Calculated properties

1. AuAg3 in R-3m, (11-20) surface, 8.6 Å film: EAM (force field) γ_surf 1.10 J/m2
2. monoclinic zinc germanium nitride (ZnGeN2) in P21/c, (010)-oriented surface, t_film = 12.7 Å: MACE-MPA-0 (machine-learned potential) γ_surf 1.28 J/m2
3. B2 iron monoaluminide, (110)-oriented surface, t_film = 16.3 Å: EAM (force field) γ_surf 1.25 J/m2
4. tetragonal Cr2In in I4/mmm, (110)-oriented surface, t_film = 10.6 Å: SevenNet-l3i5 (machine-learned potential) γ_surf 1.60 J/m2
5. rhombohedral ordered PbS0.5Se0.5 in R-3m, (11-20)-oriented surface, t_film = 6.5 Å: GGA-PBE γ_surf 0.53 J/m2
6. PdNiGeSi in P21/m, (010) surface, 6.9 Å film: DFT-LDA (remark: doubtful: it includes the strain energy of another functional's geometry) γ_surf 1.85 J/m2
7. half-Heusler PtSnZr, (110)-oriented surface, t_film = 11.3 Å: GGA-PBE γ_surf 1.72 J/m2
8. monoclinic GeSSnTe in Cm, (010)-oriented surface, t_film = 8.4 Å: GGA-PBEsol (remark: doubtful: it includes the strain energy of another functional's geometry) γ_surf 0.34 J/m2
9. orthorhombic cadmium antimonide (CdSb) in Pbca, (001)-oriented surface, t_film = 4.4 Å: PET-OMat-S (machine-learned potential) γ_surf 0.25 J/m2
10. monoclinic ordered Ge0.5Si0.5O2 in P21, (001)-oriented surface, t_film = 21.1 Å: PET-OMat-S (machine-learned potential) γ_surf 1.40 J/m2
11. tetragonal AlNbRu2 in P4/mmm, (110)-oriented surface, t_film = 4.4 Å: PET-OMAD-S (machine-learned potential) γ_surf 2.30 J/m2
12. α-rhodium(III) oxide, (0001)-oriented surface, t_film = 4.7 Å: GGA-PBE γ_surf 1.15 J/m2
13. rhombohedral As4GaIn4Sb in R3m, (11-20)-oriented surface, t_film = 4.3 Å: GGA-PBE (remark: doubtful: it includes the strain energy of another functional's geometry) γ_surf 0.35 J/m2
14. orthorhombic disilicon carbide (Si2C) in Imm2, (100)-oriented surface, t_film = 8.1 Å: PET-MAD-S 1.6 (machine-learned potential) γ_surf 1.81 J/m2
15. monoclinic NOTa in C2/m, (100)-oriented surface, t_film = 12.4 Å: GGA-PBE (remark: doubtful: it includes the strain energy of another functional's geometry) γ_surf 0.95 J/m2
16. InF3 in R-3c, (11-20) surface, 10.8 Å film: GGA-PBEsol γ_surf 0.70 J/m2
17. L12 NiAu3 in Pm-3m, (111) surface, 6.8 Å film: EAM (force field) γ_surf 1.04 J/m2
18. rhombohedral ordered Ga0.5Al0.5N in R3m, (11-20)-oriented surface, t_film = 9.4 Å: GGA-PBEsol γ_surf 2.19 J/m2
19. rhombohedral silver (Ag) in R-3m, (0001)-oriented surface, t_film = 21.3 Å: SCC-DFTB (tight binding) γ_surf 1.08 J/m2; vs measured: Ag (Fm-3m): mean surface energy 1.14 J/m² (crystal-vapor)
20. trigonal GaIn2P2Sb in P3m1, (11-20)-oriented surface, t_film = 8.5 Å: WC (remark: doubtful: it includes the strain energy of another functional's geometry) γ_surf 0.45 J/m2
21. rhombohedral Be4CdS3Se2 in R3m, (11-20)-oriented surface, t_film = 7.2 Å: r²SCAN γ_surf 0.36 J/m2
22. tetragonal As2OSr4 in I4/mmm, (100)-oriented surface, t_film = 12.0 Å: GGA-PBE (remark: doubtful: it includes the strain energy of another functional's geometry) γ_surf 0.74 J/m2
23. orthorhombic yttrium oxide (Y2O3) in Pbcn, (010)-oriented surface, t_film = 11.6 Å: rSCAN (remark: doubtful: it includes the strain energy of another functional's geometry) γ_surf 1.59 J/m2; vs measured: Y2O3 (cubic, Ia-3): mean surface energy 1.66 J/m² (surface enthalpy)
24. HfTiSi2 in Pmc21, (010) surface, 15.3 Å film: RPBE (remark: doubtful: it includes the strain energy of another functional's geometry) γ_surf 2.23 J/m2